First-principles data

Compound & Space group & System & Theory & Remark & Result \\
\hline
VN (vanadium mononitride) & P$\bar{6}$m2, #187 & vacancy-mediated beryllium diffusion, on V's site, paired with a vacancy of V & PBEsol on r2SCAN geometries & not checked against measurements; a structure wasn't relaxed in its final electronic state & solute–vacancy binding enthalpy at 0 K (positive when the pair is bound) 1.05 eV \\
4H-silicon carbide & - & nitrogen on the carbon site complexed with chlorine on the carbon site, 4H polytype, charge +1, spin 1/2, on the hexagonal site of C and the hexagonal site of C, about C1 symmetry, nucleus: Cl with 3 Si at 2.21 to 2.43 Å, part of the defect, 2.43 Å from the atom with the most spin & DD-PBE0 on HSE06 geometries & the isotropic part lacks core polarization & a$_{iso}$(³⁵Cl) 50.9 MHz; axial part b of the chlorine-35 hyperfine interaction (where A∥ = a + 2b) 1.97 MHz \\
solid Sc(C8H13O3)3 (C8H13O3 has SMILES CC([O-])=CC(=O)OC(C)(C)C) & - & molecular crystal, space group P21/c, 4 formula units per primitive cell, hypothetical packing copied from the Fe analogue & PBE0-D4//rev-vdW-DF2 & the same calculation in rev-vdW-DF2 missed its lab check on differences between like compounds & sublimation energy at 0 K without ZPE 136.7 kJ mol⁻¹; latent heat of sublimation at 298 K, estimated by subtracting 2RT from the static energy 131.7 kJ mol⁻¹; D4 dispersion contribution to the static sublimation energy 168.1 kJ mol⁻¹ \\
α-cristobalite SiO2(101) with 4.9 single silanols per nm² & - & C atom (in a molecule with no bond to the surface; bonded to 2 H, N and C; one of 8 alike) of intact adsorbed Hf(NEt2)4, coverage 0.61 per nm² & r2SCAN ΔSCF on r2SCAN+rVV10 geometries & not checked against measurements; at best metastable, as a reacted form is lower & core-level C 1s binding-energy shift (relative to C bonded to 2 H, N and C in gaseous Hf(NEt2)4, a mean over 8 such atoms) 0.33 eV; initial-state part of the C 1s shift (relative to C bonded to 2 H, N and C in gaseous Hf(NEt2)4, a mean over 8 such atoms) 0.76 eV; final-state (screening) part of the C 1s shift (relative to C bonded to 2 H, N and C in gaseous Hf(NEt2)4, a mean over 8 such atoms) -0.43 eV \\
amorphous In-Ga-Zn-O (In:Ga:Zn = 2:1:2) & - & O atom (bonded to 1 In and 3 Zn; 2.63 Å from the defect) at an O vacancy holding one H (charge +1; as H on metal; the missing O was bonded to 1 Ga and 3 Zn; nearest metals Zn at 2.0 Å, Zn at 2.2 Å, Ga at 2.3 Å, Zn at 2.7 Å and Zn at 3.3 Å) & HSE06 on r2SCAN geometries & such values missed their lab check; a learned potential made the glass & ¹⁷O quadrupole coupling C_Q (eQV_zz/h) 1.82 MHz \\
wurtzite aluminum nitride & - & germanium on the aluminum site complexed with beryllium on the aluminum site, charge +1, C1 symmetry & HSE06 at r2SCAN's lattice & - & interatomic distance d_Be–N from the defect Be, averaged over 2 adjacent N atoms 1.702 Å \\
hydroxylated (0001) slab of hexagonal La$_2$O$_3$ bearing 10.0 OH per square nanometer of surface & - & reaction O-H* + O-Zr(NMe2)3* → (O)2Zr(NMe2)2* + HNMe2 (later ligand exchange; following O-H* + Zr(NMe2)4 → O-Zr(NMe2)3* + HNMe2; the grafted Zr is bonded to one O and two OH of the surface), 1.20 nm² cell & transition-state theory on ωB97M-V//r2SCAN+rVV10 & r2SCAN+rVV10 missed its lab check on barriers & log10 of the rate constant in s⁻¹ at 100 °C 9.0; log10 of the rate constant in s⁻¹ at 200 °C 9.8; log10 of the rate constant in s⁻¹ at 300 °C 10.3; log10 of the rate constant in s⁻¹ at 400 °C 10.6 \\
the aqueous cleavage of the Si-O bond of Si(OSiH3)3-OH (a cluster model of SiO2) by water (helped by acetic acid) & - & 3 further explicit waters, etchant at 1 mol/L, an alternative to the lowest path found, associative path & r2SCAN-D4/SMD//B3LYP-D4 & this method missed its lab check & ΔG‡ at 25 °C (maximum rise in G from the reactants or any prior minimum) 61.7 kJ mol⁻¹ \\
gas-phase reaction TiH$_3$F + H$_2$ → TiH$_4$ + HF & - & - & collision-limit rate theory on ωB97M-V//ωB97X-D3(BJ) & this method missed its lab check on rates; no saddle was found, and the real rate may be far lower & upper limit to log10 of the reaction efficiency k/k$_{coll}$ at 100 °C (high-pressure limit) -32.4; upper limit to log10 of the reaction efficiency k/k$_{coll}$ at 200 °C (high-pressure limit) -25.6; upper limit to log10 of the reaction efficiency k/k$_{coll}$ at 300 °C (high-pressure limit) -21.1; upper limit to log10 of the reaction efficiency k/k$_{coll}$ at 400 °C (high-pressure limit) -18.0 \\
gas-phase ligand-exchange reaction Ta(CH$_3$O)$_5$ + SiH$_3$N(CH$_3$)$_2$ → Ta(N(CH$_3$)$_2$)(CH$_3$O)$_4$ + SiH$_3$OCH$_3$ & - & - & collision-limit rate theory on ωB97M-V//ωB97X-D3(BJ) & not checked against measurements; no saddle was found, and the real rate may be far lower & log10 of an upper bound on the high-pressure-limit rate coefficient in cm³ molecule⁻¹ s⁻¹ at 100 °C -11.0; log10 of an upper bound on the high-pressure-limit rate coefficient in cm³ molecule⁻¹ s⁻¹ at 200 °C -10.8; log10 of an upper bound on the high-pressure-limit rate coefficient in cm³ molecule⁻¹ s⁻¹ at 300 °C -10.6; log10 of an upper bound on the high-pressure-limit rate coefficient in cm³ molecule⁻¹ s⁻¹ at 400 °C -10.5 \\
o-hafnia & Pca2$_1$, #29 & yttrium on the hafnium site complexed with tantalum on the hafnium site, charge -1, spin 1/2, about C1 symmetry, nucleus: Hf with 7 O at 2.04 to 2.23 Å, 3.45 Å from the atom with the most spin & HSE06 hybrid DFT & hardly checked against measurements for such a metal; the electron may be partly the host's own; the isotropic part lacks core polarization & ¹⁷⁷Hf A-tensor eigenvalue of smallest magnitude 14.8 MHz; ¹⁷⁷Hf A-tensor eigenvalue of intermediate magnitude 15.6 MHz; largest-magnitude principal value of the ¹⁷⁷Hf hyperfine tensor 16.0 MHz \\
As dangling bond backed by one each of As, Ga and In, with an O atom added, near the interface of Al$_2$O$_3$ on As-terminated In$_{0.5}$Ga$_{0.5}$As(001) & - & 0.9 Å into the In0.5Ga0.5As from interface 1, the upper As-terminated (001) face of In0.5Ga0.5As against Al2O3 & TASK & one site in one model; a metastable level in HSE06; a lower structure may be missing; the passivant also bonds to other atoms; the passivant doesn't stay bonded at the defect; the defect moves or rebonds away from this site; the same calculation in HSE06 missed its lab check & ε(-1/-2) − E$_{VBM}$, In$_{0.5}$Ga$_{0.5}$As 0.49 eV \\
clean germanium (111) surface with a 2×2 array of adatoms & - & reaction SiH3CH3(g) → SiH3* + CH3* (dissociative adsorption; SiH3 goes to the Ge rest atom and CH3 to the Ge adatom) at an adatom and the nearest rest atom (bare Ge and bare Ge), 1.66 nm² cell & r2SCAN+rVV10 & - & ZPE contribution to the surface reaction barrier E$_a$, referenced to the adsorbed reactant -0.03 eV; ΔZPE of the transition state relative to the separated reactants -0.02 eV; zero-point vibrational energy (ZPVE) correction to the adsorption energy of the reactant before it reacts 0.02 eV; zero-point correction to ΔE$_{rxn}$, from the separated reactants to the product 0.02 eV \\
CuAu-I ordered In$_{0.5}$Ga$_{0.5}$As & P$\bar{4}$m2, #115 & interstitial hydrogen atom complexed with a vacancy on the gallium sublattice, In and Ga in alternate (001) planes (the real alloy is mostly random), charge -2, Cs symmetry & PBEsol at r2SCAN's lattice & - & H–As bond length at the defect (64-site supercell, single k-point) 1.534 Å \\
corundum (aluminum oxide) & - & interstitial cobalt atom, charge +1, spin 1, about S6 symmetry, nucleus: Al with 6 O at 1.84 to 1.97 Å, 3.68 Å from the atom with the most spin, mean of 6 alike & DD-PBE0 on HSE06 geometries & the isotropic part lacks core polarization & ²⁷Al Fermi contact coupling A$_{iso}$ 1.80 MHz; ²⁷Al anisotropic hyperfine constant b (A∥ = a + 2b) 0.48 MHz \\
amorphous In-Ga-Zn-O (In:Ga:Zn = 2:1:3) & - & Ga atom (bonded to 4 O; 3.18 Å from the defect) at an O vacancy (charge +2; the missing O was bonded to 1 Ga and 3 Zn; nearest metals Zn at 2.2 Å, Ga at 2.2 Å, Zn at 2.2 Å, Zn at 2.6 Å and Ga at 3.2 Å) & r2SCAN meta-GGA & not checked against measurements; a learned potential made the glass; includes a lasting rearrangement of the glass; without the cell's charged background, about 0.2 eV higher per unit of positive charge; with the core hole its sign may differ & initial-state Ga 1s core-level binding energy shift relative to the Ga average in the defect-free film 0.29 eV; defect-induced initial-state shift in the Ga 1s binding energy of the same atom 0.07 eV \\
amorphous Si$_2$N$_2$O surface with 1.7 NH$_2$/nm², 3.4 OH/nm² and 3.4 NH/nm² & - & etch step (*N)(*O)2Si(NH2) + HCl(g) → (*N)(*O)2SiCl + NH3(g) (HCl replacing NH2), at the Si that starts bonded to O at 1.63, O at 1.64, N at 1.71 and N at 1.72 Å, whose 1.71 Å bond breaks, 1.18 nm² cell & HSE06-D3(BJ)//r2SCAN+rVV10 & not checked against measurements; a proton is already shared or passed in the adsorbed state; one patch of a glass that a learned potential made; one site of one small amorphous model; the surface is metastable, as it has a lower form & energy of adsorption before reaction (negative = favourable) -0.82 eV \\
reaction Ni(CH3NC(CH3)NCH2)(Me-amd)* → Ni(Me-amd)* + CH3NC(CH3)NCH2* on Al-terminated Ni2Al3(10-11) & - & Me-amd: N,N'-dimethylacetamidinate & rev-vdW-DF2 & this method puts whole depositions too far uphill & ΔE of reaction with adsorbates at infinite separation -0.69 eV \\
wurtzite GaN & P63mc & Ca on Ga's site next to Sc on Ga's site, charge +1, spin 1, about Cs symmetry, nucleus: Ga with 4 N at 1.92 to 1.96 Å, 1.96 Å from the atom with the most spin, mean of 2 alike & PBEsol on HSE06 geometries & - & e²qQ/h for ⁶⁹Ga 13.8 MHz; site spin magnetisation (Voronoi-cell integration) -0.001 electrons \\
polar Pca2_1 ZrO$_2$(111) slab between the (0001) faces of two ruthenium electrodes shorted together & - & 6 cation planes thick, hcp Ru strained to fit the film, abrupt single-domain model, polarization counted from cubic fluorite, with 1/2 O added and 1/2 H added for each outermost cation at its top interface, polarized away from the top interface & TASK on r2SCAN+rVV10 geometries & not checked against measurements & out-of-plane internal field E$_{int}$ in the film (positive if parallel to the polarization) -0.8 MV/cm \\
reaction Mo((CH3)3CN)2(N(CH3)2)2* → Mo((CH3)3CN)2(CH3NCH2)(N(CH3)2)* + H* on Si-terminated Mo5Si3(110) & - & - & rev-vdW-DF2 & this method missed its lab check & reaction barrier measured from the adsorbed reactant 1.00 eV; transition-state energy relative to the gas-phase reactant -1.28 eV \\
clean GaAs(110) surface & - & etch step PF3(g) → F (on 1 Ga) + PF2 (on 1 As) (PF3 breaking its P-F bond), 1.35 nm² cell & rev-vdW-DF2//r2SCAN+rVV10 & not checked against measurements & activation energy from the adsorbed state 0.56 eV; barrier height relative to the separated reactants 0.22 eV; backward barrier 0.33 eV; overall forward barrier (maximum energy rise between any two states in reaction order) 0.56 eV \\
Si$_{0.5}$Ge$_{0.5}$(100) (2×1) reconstruction with one F on each atom of the dimers & - & etch step (*Ge)(*GeF)(*Si)SiF + F(g) → (*GeF)(*Si)SiF2 + *Ge• (F• breaking the Si-Ge back bond, from the Si side), at a site where one Si atom starts bonded to F at 1.59, Si at 2.36, Ge at 2.39, Ge at 2.47 Å, 1.22 nm² cell & HSE06-D3(BJ)//r2SCAN+rVV10 with a ωB97M-V cluster correction & not checked against measurements; its electronic state is in doubt; one random arrangement of the alloy & energy change from the separated reactants to the product -3.74 eV \\
TiC (titanium monocarbide) & Fm$\bar{3}$m, #225 & V_Ti–F complex, F next to 5 Ti and 2 C, host C displaced off the lattice sites & r2SCAN meta-GGA & - & Bader charge on F -0.84 e; F Bader volume 9.8 Å^3 \\
reaction HI* → H* + I* on Ir(111) precovered with 1.9 (Cp) per nm² & - & 1.61 nm² cell & optB88-vdW//rev-vdW-DF2 & the same calculation in rev-vdW-DF2 missed its lab check on clean surfaces' barriers; the layer has a lower arrangement that the search missed; counts from the reactant's rearranged layer; the top may be too high, as its layer is in a higher form than the reactant's; the saddle is mainly another motion than the bond's breaking & E$_a$,rev (from separately adsorbed products) 1.96 eV \\
ordered Hf$_{0.5}$Zr$_{0.5}$O$_2$ & Pc, #7 & vacancy on the oxygen sublattice complexed with lanthanum on the zirconium site, on the O site with 1 Hf + 2 Zr neighbours at a mean 2.11 Å, net spin 1 μB at charge +2 and 0 μB at charge +1 & r2SCAN meta-GGA & one charge would lose its carrier to a band; the host itself traps this carrier about as well; this method missed its lab check & trap level E$_t$ − E$_v$ (1+/2+) -0.13 eV; trap depth E$_c$ − E$_t$ (1+/2+) 4.60 eV \\
amorphous In-Ga oxide (In:Ga = 1:1) & - & In atom (bonded to 6 O; 3.57 Å from the defect) at an O vacancy (charge 0; the missing O was bonded to 3 In and 1 Ga; nearest metals Ga at 1.5 Å, In at 2.0 Å, In at 2.4 Å, In at 2.5 Å and Ga at 3.5 Å) & LAK on r2SCAN geometries & such values missed their lab check, which had only other elements; a learned potential made the glass & C_Q(¹¹⁵In) 185 MHz \\
wurtzite GaN with Mg on 18.8% of the cation sites and compensating vacancies on 6.25% of the N sites & - & stress-free, one quasi-random Ga39Mg9N45 cell, lowest unconstrained path found for polarization reversal in 48 formula units & r2SCAN meta-GGA & not checked against measurements & ferroelectric switching barrier 78.1 meV per formula unit \\
acid-mediated (H$_3$O⁺) hydrolytic scission of the Si–O bond in aqueous Si(OH)$_3$-OAl(OH)$_2$(H$_2$O) (a molecular model of aluminum silicate) & - & 3 further explicit waters, etchant at 1 mol/L, associative path & ωB97M-V/SMD//B3LYP-D4 & this method missed its lab check; includes the metal's uptake of water; the metal may hold too few waters; forms with a further bridge, which can be much lower, were left out & electronic energy change on forming the reactant complex from the isolated reactants -107.7 kJ mol⁻¹; electronic energy of intermediate 1 (adduct) referenced to the infinitely separated reactants -47.8 kJ mol⁻¹; electronic energy of the second transition state (hydrogen transfer) with respect to the isolated reactants -48.9 kJ mol⁻¹; E$_{el}$(INT2, adduct) − E$_{el}$(separated reactants) -83.2 kJ mol⁻¹; ΔE$_{el}$ of the Si–O bond-breaking transition state TS3 vs. separated reactants -57.1 kJ mol⁻¹ \\
Cl abstraction by adsorbed Al(N(CH$_3$)$_2$)2 from CuCl* on Al/Cu-terminated η2-CuAl(001) (lattice axes ordered b < c < a), forming Al(N(CH$_3$)$_2$)2Cl* and Cu* & - & - & harmonic transition-state theory on optB88-vdW//rev-vdW-DF2 & the same calculation in rev-vdW-DF2 missed its lab check on barriers & log10 of the site-normalized forward rate constant in s⁻¹ at unit coverages, 200 °C 1.7; log10 of the site-normalized forward rate constant in s⁻¹ at unit coverages, 300 °C 3.6; log10 of the site-normalized forward rate constant in s⁻¹ at unit coverages, 400 °C 5.0; common logarithm of the rate constant of the back reaction in s⁻¹ per site, at 300 °C and unit coverages 3.3 \\
amorphous Ga-Zn oxide (Ga:Zn = 2:1) & - & Ga atom (bonded to 4 O; 3.83 Å from the defect) at interstitial H (charge -1; as H on metal; nearest metals Ga at 1.7 Å, Zn at 1.8 Å, Ga at 2.2 Å, Zn at 3.0 Å and Ga at 3.1 Å) & r2SCAN meta-GGA & such values missed their lab check; a learned potential made the glass; usually not the lowest form at this charge; the sign means little, as η is near 1 & C_Q(⁷¹Ga) 20.2 MHz; asymmetry η$_Q$ of the quadrupole coupling tensor 0.90 \\
HfO$_2$:Gd (Pca2₁, 12.5% cation-site substitution, 3.12% of O sites vacant for charge balance) & - & clamped to the polar phase's (111) plane at -2% biaxial strain, in its own lowest orientation, one quasi-random Hf28Gd4O62 cell & r2SCAN+rVV10 & - & cell volume per cation 33.45 Å^3; mean of the two in-plane normal stresses (positive in tension) -6.0 GPa \\